* bobjonesite (VO(SO4)·3H2O): r2SCAN+U+rVV10 average Bader volume per V atom 7.5 Å³, average Bader volume per H atom 1.6 Å³, average Bader volume per S atom 3.4 Å³, average Bader volume per O atom 16.0 Å³
* La5In2Bi2 [Cmce]: r2SCAN+rVV10 average Bader volume per La atom 27.0 Å³, average Bader volume per In atom 39.7 Å³, average Bader volume per Bi atom 46.6 Å³
* EuSbO2I [Cmcm]: r2SCAN average Bader volume per Eu atom 19.8 Å³, average Bader volume per Sb atom 19.5 Å³, average Bader volume per O atom 14.1 Å³, average Bader volume per I atom 41.9 Å³
* ErAgTe2 [P-421m]: r2SCAN+rVV10 average Bader volume per Ag atom 22.8 Å³, average Bader volume per Er atom 16.6 Å³, average Bader volume per Te atom 37.4 Å³
* NaCaSiO3(OH) [P21]: r2SCAN average Bader volume per Na atom 8.6 Å³, average Bader volume per Ca atom 11.9 Å³, average Bader volume per H atom 1.3 Å³, average Bader volume per Si atom 2.9 Å³, average Bader volume per O atom 17.0 Å³
* La2MnInSe5 [Cmc21]: r2SCAN+rVV10 average Bader volume per La atom 21.5 Å³, average Bader volume per Mn atom 13.5 Å³, average Bader volume per In atom 19.9 Å³, average Bader volume per Se atom 29.9 Å³
* La2Ir4Sb3As [P-4m2]: r2SCAN average Bader volume per La atom 21.5 Å³, average Bader volume per Ir atom 22.8 Å³, average Bader volume per Sb atom 19.8 Å³, average Bader volume per As atom 17.4 Å³
* CsBaInCl6 [P-31c]: r2SCAN+rVV10 average Bader volume per Cs atom 39.4 Å³, average Bader volume per Ba atom 28.7 Å³, average Bader volume per In atom 13.6 Å³, average Bader volume per Cl atom 36.1 Å³
* Y2ZnTiO6 [R3]: r2SCAN average Bader volume per Y atom 12.6 Å³, average Bader volume per Zn atom 9.1 Å³, average Bader volume per Ti atom 6.9 Å³, average Bader volume per O atom 13.1 Å³
* BaMg2PtAl [P4/mmm]: r2SCAN average Bader volume per Ba atom 31.8 Å³, average Bader volume per Mg atom 10.3 Å³, average Bader volume per Pt atom 58.2 Å³, average Bader volume per Al atom 17.2 Å³
* La6Mg3N [R-3m]: r2SCAN average Bader volume per La atom 32.8 Å³, average Bader volume per Mg atom 30.7 Å³, average Bader volume per N atom 14.1 Å³
* Pt2MnAl [I4/mmm]: r2SCAN average Bader volume per Pt atom 21.6 Å³, average Bader volume per Mn atom 9.8 Å³, average Bader volume per Al atom 5.5 Å³
* Ta4W3Pd [Pmmm]: r2SCAN average Bader volume per Ta atom 14.6 Å³, average Bader volume per W atom 18.9 Å³, average Bader volume per Pd atom 18.5 Å³
* Ni2FeV3(PO4)6 [P1]: r2SCAN+U average Bader volume per Ni atom 10.3 Å³, average Bader volume per Fe atom 7.4 Å³, average Bader volume per V atom 7.1 Å³, average Bader volume per P atom 2.8 Å³, average Bader volume per O atom 14.8 Å³
* RbCu2H3 [Cmcm]: r2SCAN average Bader volume per Rb atom 30.1 Å³, average Bader volume per Cu atom 16.7 Å³, average Bader volume per H atom 10.3 Å³
* K4OF2 [Pbam]: r2SCAN average Bader volume per K atom 20.5 Å³, average Bader volume per O atom 21.4 Å³, average Bader volume per F atom 18.9 Å³
* Zr2Rh2Ga [Immm]: r2SCAN average Bader volume per Zr atom 14.6 Å³, average Bader volume per Rh atom 21.6 Å³, average Bader volume per Ga atom 16.1 Å³
* CaAu3In2 [P6/mmm]: r2SCAN average Bader volume per Ca atom 16.1 Å³, average Bader volume per Au atom 26.0 Å³, average Bader volume per In atom 20.1 Å³
* CsAgHgCl4 [P21/m]: r2SCAN+rVV10 average Bader volume per Cs atom 37.7 Å³, average Bader volume per Ag atom 20.0 Å³, average Bader volume per Hg atom 22.7 Å³, average Bader volume per Cl atom 31.0 Å³
* LiNb3Rh4Bi4 [I-42m]: r2SCAN average Bader volume per Li atom 3.8 Å³, average Bader volume per Nb atom 16.1 Å³, average Bader volume per Rh atom 21.7 Å³, average Bader volume per Bi atom 27.1 Å³
* CaC6 [P63/mmc]: r2SCAN average Bader volume per Ca atom 15.4 Å³, average Bader volume per C atom 9.5 Å³
* Ba3CaGa3 [P63/mmc]: r2SCAN average Bader volume per Ba atom 32.6 Å³, average Bader volume per Ca atom 21.6 Å³, average Bader volume per Ga atom 39.2 Å³
* BaAg2ZrS4 [I222]: r2SCAN+rVV10 average Bader volume per Ag atom 21.0 Å³, average Bader volume per Ba atom 26.9 Å³, average Bader volume per Zr atom 14.3 Å³, average Bader volume per S atom 28.7 Å³
* C5H10Cl2O2 [Cc]: r2SCAN+rVV10 average Bader volume per C atom 7.4 Å³, average Bader volume per H atom 5.4 Å³, average Bader volume per O atom 15.4 Å³, average Bader volume per Cl atom 29.6 Å³
* Mg5Pd2In5 [C2/m]: r2SCAN average Bader volume per Mg atom 8.0 Å³, average Bader volume per Pd atom 29.1 Å³, average Bader volume per In atom 32.4 Å³
* Sc8C3O [R-3m]: r2SCAN average Bader volume per Sc atom 13.7 Å³, average Bader volume per C atom 18.5 Å³, average Bader volume per O atom 13.5 Å³
* MgPdIn4 [Cmcm]: r2SCAN average Bader volume per Mg atom 8.7 Å³, average Bader volume per Pd atom 25.4 Å³, average Bader volume per In atom 25.6 Å³
* SrTiPd2 [P4/mmm]: r2SCAN average Bader volume per Sr atom 18.7 Å³, average Bader volume per Ti atom 10.5 Å³, average Bader volume per Pd atom 25.4 Å³
* Fe6CoPt12 [R-3]: r2SCAN average Bader volume per Fe atom 9.9 Å³, average Bader volume per Co atom 10.2 Å³, average Bader volume per Pt atom 16.9 Å³
* Bi6US12 [R-3]: r2SCAN+rVV10 average Bader volume per Bi atom 22.1 Å³, average Bader volume per U atom 17.6 Å³, average Bader volume per S atom 28.3 Å³
* BaMgZnGa [R3m]: r2SCAN average Bader volume per Ba atom 32.5 Å³, average Bader volume per Mg atom 9.6 Å³, average Bader volume per Zn atom 32.7 Å³, average Bader volume per Ga atom 36.7 Å³
* Ti2Rh3Pt3 [Pmmm]: r2SCAN average Bader volume per Ti atom 8.8 Å³, average Bader volume per Rh atom 15.2 Å³, average Bader volume per Pt atom 17.4 Å³